Computed values

* α-cristobalite SiO2(101) surface with 4.9 single silanol groups per nm², surface O atom (bonded to Si, and to Hf of the adsorbate; 0.4 Å below the adsorbate-free surface's top heavy atom) beside the adsorbed product of the step Hf-O-H* + GaMe3 → Hf-O-GaMe2* + CH4 (earlier: HfCl4 binds at O-H and loses Cl as HCl, then H2O replaces the grafted group's Cl with OH, releasing HCl (three times)), surface concentration Γ = 0.61 nm⁻²: r²SCAN ΔSCF on r²SCAN+rVV10 geometries (remark: its lab check passed, but had no case like this; the product may have lower forms) core-level O 1s binding energy (from the vacuum level of the adsorbate-free surface, calibrated to one measured line) 537.18 eV, core-level O 1s binding-energy shift (relative to the substrate's own line) -0.79 eV, initial-state part of the O 1s shift (relative to the substrate's own line) -0.24 eV, final-state (screening) part of the O 1s shift (relative to the substrate's own line) -0.55 eV
* HfO2(-111) (monoclinic, hydroxylated, 2.3 terminal OH nm⁻² + 2.3 bridging OH nm⁻²), surface O atom (bonded to 2 Hf, and to Hf of the adsorbate; 0.5 Å below the adsorbate-free surface's top heavy atom; one of 2 alike) beside the adsorbed product of the step O-H* + (O)2Hf(NEtMe)2* → (O)3Hf(NEtMe)* + HNEtMe (earlier: Hf(NEtMe)4 binds at O-H and loses NEtMe as HNEtMe, then the grafted group loses NEtMe as HNEtMe to another O-H), surface concentration Γ = 0.76 nm⁻²: PBEsol ΔSCF on r²SCAN+rVV10 geometries (remark: its lab check passed, but had no case like this; the product may have lower forms) core-level O 1s binding energy (from the vacuum level of the adsorbate-free surface, calibrated to one measured line) 535.65 eV, core-level O 1s binding-energy shift (relative to the substrate's own line) 0.30 eV
* clean α-Al2O3(0001), surface O atom (bonded to 5 Al; 2.2 Å below the adsorbate-free surface's top heavy atom) beside reacted ZnEt2 (split into C2H5Zn (on O) and C2H5 (on Al)), surface concentration Γ = 0.73 nm⁻²: PBEsol ΔSCF on r²SCAN+rVV10 geometries (remark: its lab check passed, but had no case like this; other products may be lower) core-level O 1s binding energy (from the vacuum level of the adsorbate-free surface, calibrated to one measured line) 535.83 eV, core-level O 1s binding-energy shift (relative to the substrate's own line) 0.37 eV
* Ru(0001), with a quarter layer of O in hcp hollows (2×2), O atom (bonded to C, and to Ru of the surface) of intact adsorbed acetic acid, coverage 0.99 per nm²: PBEsol ΔSCF on r²SCAN+rVV10 geometries core-level O 1s binding energy (from the Fermi level, calibrated to one measured line) 532.14 eV
* bare amorphous InGaZnO4 substrate, surface O atom (bonded to Ga and 2 In; 2.9 Å below the adsorbate-free surface's top heavy atom) beside reacted (3-dimethylaminopropyl)dimethylindium (split into C6H15InN (on O) and CH3 (on In)), surface concentration Γ = 0.86 nm⁻²: HSE06 ΔSCF on r²SCAN+rVV10 geometries (remark: its lab check passed, but had no case like this; one small patch, and a learned potential made the glass; other products may be lower) core-level O 1s binding energy (from the vacuum level of the adsorbate-free surface, calibrated to one measured line) 535.87 eV, core-level O 1s binding-energy shift (relative to the substrate's own line) -0.18 eV
* Ir(111) surface with a 1/4 ML (2×2) oxygen overlayer in fcc hollow sites, O atom (bonded to C) of intact adsorbed CO, surface concentration Γ = 0.98 nm⁻²: PBEsol ΔSCF on r²SCAN+rVV10 geometries core-level O 1s binding energy (from the Fermi level, calibrated to one measured line) 532.15 eV
* fully oxygen-covered TiN(111), with the O adatoms extending the N sublattice and a third of them carrying H, O atom (bonded to C, and to Ti of the surface) of intact adsorbed benzaldehyde, surface concentration Γ = 1.08 nm⁻²: RPBE ΔSCF on r²SCAN+rVV10 geometries (remark: its lab check passed, but had no case like this; an idealized termination; a bond of the surface opens) core-level O 1s binding energy (from the Fermi level, calibrated to one measured line) 531.07 eV